{"formula": "a-InGaZnO4 (cooling rate 3 K/ps)", "case": "O atom (bonded to 2 Ga and 1 Zn; 3.94 Å from the defect) at an O vacancy (charge +2; the missing O was bonded to 1 In, 1 Ga and 2 Zn; nearest metals Zn at 2.1 Å, Zn at 2.2 Å, Ga at 2.2 Å, In at 2.3 Å and Ga at 2.9 Å)", "xc": "HSE06 on r2SCAN geometries", "remark": "such values missed their lab check; a learned potential made the glass", "¹⁷O QCC (C_Q) [MHz]": -4.72}